PBE+D3(BJ) run on Li2Bi2SO3 [Imm2] finished: electron effective mass m* = 1.16 m_e
DFT-r2SCAN run on Ge₂Si₃C₃Sn₂ [No. 156] (remark: doubtful: it includes the strain energy of another functional's geometry) finished: formation energy per atom = 0.4 eV per atom
DFT-PBE run on strontium gallium tantalate (Sr₂GaTaO₆) [No. 87], +1% biaxial strain parallel to (001), zero out-of-plane strain (remark: without LO-TO splitting) finished: highest optical phonon frequency at Γ = 788 cm^-1
DFT (LDA) run on Li₃PSeS₃ [No. 40] (remark: doubtful: it includes the strain energy of another functional's geometry) finished: formation energy per atom = -1.0 eV per atom
DFT-PBEsol run on SnPtSe₄, free-standing 2D crystal, +1.2% in-plane biaxial strain finished: average nearest-neighbour interatomic distance = 2.547 Å, thickness excluding van der Waals radii = 2.961 Å, d_min(Pt–first shell) = 2.514 Å, d_max from Pt to its first coordination shell = 2.519 Å
DFT-PBEsol run on vacancy-ordered double perovskite cesium hafnium chloride, (110)-plane biaxial strain: +3% (remark: doubtful) finished: electron effective mass m* = 1.94 m_e
PBEsol0 run on Sr2GeMnO6 [P-3m1], at 3 GPa (remark: not the ground state) finished: theoretical electronic band gap = 4.6 eV
DFT-PBE run on Sr₂SbTaO₆ [No. 123], at 8 GPa finished: cell parameter a = 4.114 Å, cell parameter along the c axis = 8.267 Å, D_calc = 6.813 g/cm^3, average nearest-neighbour interatomic distance = 2.189 Å, mean bond length between the Sr site and its 12 nearest neighbours = 2.915 Å
revTPSS run on 2H-SiC [P63mc], +1.6% biaxial strain in the (10-10) plane, other dimensions held finished: electron effective mass m* = 0.35 m_e; vs expt.: unstrained SiC (α, wurtzite, P63mc): electron mass = 0.6 m_e
RPBE run on Mg₂ZnCdO₄ [No. 115] (remark: doubtful) finished: hole effective mass (harmonic mean over directions) = 0.743 m_e
DFT-PBEsol run on K₂PtC₂ [No. 164] finished: V/N = 23 A^3/atom
MACE-MPA-0 (machine-learned potential) run on MnNiCo₆ [No. 123] finished: bulk modulus K = 165 GPa